Computed values

K2W7N12 (space group #162), neutral N vacancy (V_N), N-rich; r2SCAN; E_f: 0.92 eV